DFT results

| compound | symmetry | method | average volume per atom [A^3/atom] |
|---|---|---|---|
| trigonal Ti₂Ag₅B₂ | P3̄m1 | r2SCAN | 14.6 |